Within PET-MAD, on structures that it relaxed and DFT didn't, the (001) surface plane of zirconium aluminum silicide Zr₂AlSi (Amm2) (remark: on the first side of (001), next to Al and Zr) is found to have a dissociation barrier of adsorbed CO (MLIP, on MLIP-relaxed structures) of 0.96 eV, a MLIP transition-state energy for CO dissociation on MLIP-relaxed structures of -1.11 eV and a CO dissociation final-state energy EFS (adjacent fragments, ML potential energies and geometries) of -3.48 eV.